Task: estimate the Tersoff (force field) result for 6H-carborundum ((0001) in-plane biaxial strain of +1%).
Answer: energy relative to the unstrained structure 3.564 meV/atom and mean in-plane normal stress in the tension-positive convention 5.740 GPa